Simulation summary

We ran DFT-r2SCAN on AgZn14Ga (space group Amm2) and found that its volume is 15 Å³/atom.
We ran r²SCAN shifted to the HSE06 gap on Na2CuBe2O4 (space group C2/m) and found that its onset of direct absorption at 1 per μm is 3.84 eV, its theoretical onset above band gap is 0.10 eV, its onset of direct absorption at 10 per μm is 3.90 eV, its direct absorption at 589 nm is 0.00 per μm and its efficiency of an ideal solar cell 0.5 μm thick by direct absorption is 0.2 %.
When Sc2PdAgGa4 (space group Amm2) is calculated with DFT-r2SCAN, the states at the Fermi level is 0.28 per eV per atom.
When Y4Ag3Zn (space group Pmm2) is calculated with DFT-r2SCAN, the electrons per atom (filled shells, Y 4d) is 2.2, the band centre from the Fermi level (filled shells, Y 4d) is -1.67 eV, the electrons per atom (filled shells, Ag 4d) is 9.7, the band centre from the Fermi level (filled shells, Ag 4d) is -5.41 eV, the electrons per atom (filled shells, Zn 3d) is 9.9 and the band centre from the Fermi level (filled shells, Zn 3d) is -7.26 eV.
When Zr3PdN (space group Cmcm) is calculated with DFT-r2SCAN, the plasma frequency is 3.37 eV, the rms Fermi velocity is 3.82 ×10⁵ m/s, the resistivity times mean free path is 17.2 ×10⁻¹⁶ Ω m², the lowest plasma frequency is 2.90 eV, the highest plasma frequency is 3.74 eV and the resistivity times mean free path along best axis is 14.7 ×10⁻¹⁶ Ω m².
When Pd3Au2Ga (space group Cmmm) is calculated with DFT-r2SCAN, the field gradient Vzz (Ga) is -2.15 ×10²¹ V/m², the field gradient's asymmetry (Ga) is 0.39, the quadrupole coupling size (Ga) is 8.90 MHz and the highest NQR line (Ga) is 4.56 MHz.
When Ce4MoO10 (space group R-3m) is calculated with r²SCAN+U, the effective density of valence states at 300 K is 3.7e+20 per cm³, the distance to the next valence band of its spin is 0.50 eV and the distance to the valence top of the other spin is 1.04 eV.
When LaCuZn2Ga (space group Imm2) is calculated with DFT-r2SCAN, the reflectance (450 nm) is 56 %, the reflectance (550 nm) is 56 %, the reflectance (633 nm) is 59 % and the reflectance (650 nm) is 60 %.